{"formula": "orthorhombic B8 Ir1 Pt3", "sg": "Fmm2", "xc": "GGA-PBEsol", "remark": "doubtful: the cell and its end members may not have kept one structure", "mixing enthalpy with respect to Pmmn IrB₂ and Pmmn PtB₂ [meV per atom]": 14.19}